- cubic calcium disulfide (CaS2) (Pa-3): r2SCAN (remark: doubtful: it includes the strain energy of another functional's geometry) heat of formation -1.57 eV/atom
- rocksalt yttrium nitride (Fm-3m), ε_biax = -0.8% in the (110) plane: SOGGA energy difference ΔE with respect to the unstrained lattice 2.284 meV per atom, half-trace of the in-plane stress tensor (compression negative) -3.139 GPa